Q: What does HSE06 give for Pd2S3 [Pmmn]?
A: The calculated least direct gap is 1.22 eV.

Q: What does r2SCANh give for Na$_2$Zn$_4$W$_4$SiO$_{16}$F$_6$ [C2/m]?
A: The calculated least direct gap is 4.48 eV, the calculated band gap with spin-orbit coupling is 4.40 eV, the density is 6.25 g/cm³ and the energy above competing phases is 60 meV/atom.

Q: What does HSE06 give for LiWSbO$_6$ [Pbcn]?
A: The calculated least direct gap is 3.27 eV.

Task: estimate the r2SCAN+rVV10 result for Ba(IO3)2·H2O [C2/c].
Answer: calculated least direct gap 4.23 eV

Task: estimate the HSE06 result for Ba2LaLuAl2O8 [P21].
Answer: calculated least direct gap 6.13 eV

Task: estimate the HSE06 result for RaNiO$_3$ [Imma].
Answer: calculated least direct gap 3.35 eV, density 6.99 g/cm³ and energy above competing phases 110 meV/atom

Task: estimate the HSE06 result for Gd$_2$Si$_2$O$_7$ [C2/m].
Answer: calculated least direct gap 6.39 eV

Q: What does HSE06 give for Cs$_2$W$_6$Br$_3$Cl$_{11}$ [P31c]?
A: The calculated least direct gap is 4.31 eV and the calculated band gap with spin-orbit coupling is 4.03 eV.

Task: estimate the HSE06 result for CdGa$_2$GeN$_4$ [I-42m].
Answer: calculated least direct gap 2.49 eV and calculated band gap with spin-orbit coupling 2.48 eV

Q: What does HSE06 give for TlGaO$_2$ [Ima2]?
A: The calculated least direct gap is 3.27 eV and the calculated band gap with spin-orbit coupling is 2.91 eV.

Q: What does r2SCANh give for Cu$_2$SnSiSe$_4$ [P3$_1$21]?
A: The calculated least direct gap is 2.11 eV, the calculated band gap with spin-orbit coupling is 1.68 eV, the density is 5.19 g/cm³ and the energy above competing phases is 44 meV/atom.

Task: estimate the HSE06 result for CdGa2SiAs4 [I-42m].
Answer: calculated least direct gap 1.25 eV

Q: What does r2SCAN+rVV10 give for BaSbSe$_2$F [Pmn2$_1$]?
A: The calculated least direct gap is 0.59 eV.

Task: estimate the HSE06 result for HoRh3O6 [C2/m] (remark: 4f levels left out).
Answer: calculated least direct gap 3.39 eV

Task: estimate the HSE06 result for HgGa$_2$Te$_4$ [P2$_1$2$_1$2$_1$].
Answer: calculated least direct gap 1.23 eV

Task: estimate the HSE06 result for Ga$_2$Te$_3$ [Cc].
Answer: calculated least direct gap 1.51 eV

Task: estimate the HSE06 result for TiOBrF [Cmcm].
Answer: calculated least direct gap 2.32 eV

Task: estimate the r²SCAN result for MgAlSiP$_3$ [C222$_1$].
Answer: calculated least direct gap 1.95 eV

Task: estimate the HSE06 result for NaMgScTeSe$_2$ [Imm2].
Answer: calculated least direct gap 1.49 eV

Q: What does HSE06 give for CaBi2Mg2Si3O12 [I41/acd]?
A: The calculated least direct gap is 4.42 eV, the density is 5.66 g/cm³ and the energy above competing phases is 37 meV/atom.

Task: estimate the HSE06 result for Cu2In2SnS5 [P1].
Answer: calculated least direct gap 1.71 eV

Q: What does HSE06 give for Mg$_2$ZnSb$_6$ [I4$_1$22]?
A: The calculated least direct gap is 0.22 eV.

Q: What does HSE06 give for beta-ZrNBr?
A: The calculated least direct gap is 3.04 eV.

Q: What does r2SCAN+U give for Mn$_2$GeO$_6$ [P4$_2$/mnm]?
A: The calculated least direct gap is 1.09 eV.